{"compound": "HfNbW2Mo2", "space_group": "Imm2", "system": "on the lattice of HfZrW2Mo2", "method": "DFT (r2SCAN)", "N(E) within ~0.2 eV of EF [states/eV per atom]": 0.499}
{"compound": "NbWO4", "space_group": "Cmmm", "method": "DFT (PBE)", "N(E) within ~0.2 eV of EF [states/eV per atom]": 0.517, "isotropic shear modulus μ (Hill approximation) [GPa]": 121.9, "Hill-averaged Young's modulus [GPa]": 315.8}
{"compound": "Ta₃V₃GaGe", "space_group": "No. 146", "system": "pressurized to 20 GPa", "method": "DFT (PBE)", "N(E) within ~0.2 eV of EF [states/eV per atom]": 1.417}
{"compound": "Ni4In3Al3", "space_group": "P2/m", "system": "+2.4% uniaxial strain along [100]", "method": "DFT (PBEsol)", "N(E) within ~0.2 eV of EF [states/eV per atom]": 0.309}
{"compound": "FeCo₃", "space_group": "No. 123", "method": "SCAN", "N(E) within ~0.2 eV of EF [states/eV per atom]": 0.619, "⟨vF⟩ [10⁵ m/s]": 4.403, "spin polarization P close to the Fermi level [%]": -56.67, "maximum atom-resolved spin moment [μ_B]": 2.765, "relative total energy (Cmmm phase taken as zero) [meV/atom]": 17.79}
{"compound": "Ag₃Se₂", "space_group": "No. 113", "method": "DFT (PBE)", "N(E) within ~0.2 eV of EF [states/eV per atom]": 0.869}
{"compound": "Ta₂AlCN₂", "space_group": "No. 6", "method": "DFT (PBEsol)", "N(E) within ~0.2 eV of EF [states/eV per atom]": 0.349}
{"compound": "WP₂", "space_group": "No. 12", "method": "rVV10", "N(E) within ~0.2 eV of EF [states/eV per atom]": 0.278}
{"compound": "WTiS2Se2", "space_group": "P3m1", "method": "r2SCAN+D3(BJ)", "remark": "doubtful", "N(E) within ~0.2 eV of EF [states/eV per atom]": 0.174}
{"compound": "SnSi₂", "space_group": "No. 139", "method": "DFT-LDA", "N(E) within ~0.2 eV of EF [states/eV per atom]": 0.483}
{"compound": "MgAg6", "space_group": "I4/mmm", "system": "-1% uniaxial strain along [100]", "method": "vdW-DF-cx", "N(E) within ~0.2 eV of EF [states/eV per atom]": 0.279, "strain energy Es [meV/atom]": 0.195, "uniaxial stress (tension positive) [GPa]": -0.470}
{"compound": "AuAgCd2", "space_group": "Fm-3m", "method": "DFT-LDA", "N(E) within ~0.2 eV of EF [states/eV per atom]": 0.239, "⟨vF⟩ [10⁵ m/s]": 14.83}
{"compound": "Si₄GeSn₃", "space_group": "No. 3", "system": "uniaxial [010] strain of +3%, laterally clamped", "method": "TPSS", "N(E) within ~0.2 eV of EF [states/eV per atom]": 0.034}
{"compound": "BiSbO4", "space_group": "P-4m2", "system": "at 10 GPa", "method": "DFT (PBEsol)", "N(E) within ~0.2 eV of EF [states/eV per atom]": 0.166}
{"compound": "Ti2CdPb", "space_group": "Pmmm", "system": "-0.75% biaxial strain in the (001) plane", "method": "r2SCAN+rVV10", "N(E) within ~0.2 eV of EF [states/eV per atom]": 0.705, "⟨vF⟩ [10⁵ m/s]": 3.405, "strain energy Es [meV/atom]": 1.365, "direction-averaged in-plane stress σip (positive for tension) [GPa]": -1.454}
{"compound": "cubic SrRuO₃", "space_group": "No. 221", "method": "DFT-LDA", "N(E) within ~0.2 eV of EF [states/eV per atom]": 0.796, "spin polarization P close to the Fermi level [%]": 10.31, "maximum atom-resolved spin moment [μ_B]": 0.640, "experiment": "SrRuO3 (perovskite, Pnma): ordered moment 1.4 μB (for Ru, neutron diffraction)"}
{"compound": "CuCdInO₃", "space_group": "No. 156", "system": "pressurized to 5 GPa", "method": "DFT (PBEsol)", "N(E) within ~0.2 eV of EF [states/eV per atom]": 0.302}
{"compound": "MnNbP₂", "space_group": "No. 164", "method": "AM05", "N(E) within ~0.2 eV of EF [states/eV per atom]": 0.560, "⟨vF⟩ [10⁵ m/s]": 3.227, "spin polarization P close to the Fermi level [%]": -3.09, "maximum atom-resolved spin moment [μ_B]": 1.723}
{"compound": "AgInSn", "space_group": "Cm", "system": "+2% biaxial strain in the (010) plane", "method": "RPBE", "N(E) within ~0.2 eV of EF [states/eV per atom]": 0.454}
{"compound": "ReSSe", "system": "atomically thin sheet", "method": "DFT (PBEsol)", "N(E) within ~0.2 eV of EF [states/eV per atom]": 0.546, "average two-dimensional elastic modulus E2D [N/m]": 126.9}
{"compound": "TlInBi₂", "space_group": "No. 123", "method": "DFT (PBEsol)", "N(E) within ~0.2 eV of EF [states/eV per atom]": 0.557}
{"compound": "WReSeTe₃", "space_group": "No. 156", "method": "DFT-LDA", "N(E) within ~0.2 eV of EF [states/eV per atom]": 0.558}
{"compound": "HfZrNi₂Si₄", "space_group": "No. 6", "method": "DFT (r2SCAN)", "N(E) within ~0.2 eV of EF [states/eV per atom]": 0.236}
{"compound": "BiCoO3", "space_group": "P4mm", "system": "at 6 GPa", "method": "DFT (PBE)", "remark": "doubtful", "N(E) within ~0.2 eV of EF [states/eV per atom]": 0.359}
{"compound": "Cd₂SSe", "space_group": "No. 123", "system": "pressurized to 4 GPa", "method": "DFT (r2SCAN)", "N(E) within ~0.2 eV of EF [states/eV per atom]": 0.022}
{"compound": "ZrVSiGe", "space_group": "Pmm2", "system": "-1.2% biaxial strain in the (001) plane", "method": "DFT (PBEsol)", "N(E) within ~0.2 eV of EF [states/eV per atom]": 0.862, "strain energy Es [meV/atom]": 3.323, "direction-averaged in-plane stress σip (positive for tension) [GPa]": -2.739}
{"compound": "Sr₂FeBiO₆", "space_group": "No. 123", "method": "DFT (PBEsol)", "N(E) within ~0.2 eV of EF [states/eV per atom]": 0.208, "spin polarization P close to the Fermi level [%]": -20.13, "maximum atom-resolved spin moment [μ_B]": 3.019}
{"compound": "MoRu₉", "space_group": "No. 187", "system": "-1.5% biaxial strain parallel to (0001), zero out-of-plane strain", "method": "DFT (PBEsol)", "N(E) within ~0.2 eV of EF [states/eV per atom]": 0.816, "strain energy Es [meV/atom]": 16.16, "direction-averaged in-plane stress σip (positive for tension) [GPa]": -13.21}
{"compound": "InGa₂AlSe₆", "space_group": "No. 146", "system": "biaxially strained by +0.8% in the (0001) plane", "method": "DFT (PBE)", "remark": "doubtful", "N(E) within ~0.2 eV of EF [states/eV per atom]": 0.014}
{"compound": "MoTaCSi", "space_group": "No. 160", "method": "DFT-LDA", "N(E) within ~0.2 eV of EF [states/eV per atom]": 0.778, "⟨vF⟩ [10⁵ m/s]": 3.852}
{"compound": "PbFeCO₂", "space_group": "No. 123", "method": "DFT (PBE)", "N(E) within ~0.2 eV of EF [states/eV per atom]": 0.380, "spin polarization P close to the Fermi level [%]": -35.62, "maximum atom-resolved spin moment [μ_B]": 2.162}
{"compound": "Co₂NiSi₆", "space_group": "No. 164", "system": "biaxially strained by -2.4% in the (0001) plane", "method": "DFT-LDA", "N(E) within ~0.2 eV of EF [states/eV per atom]": 0.247}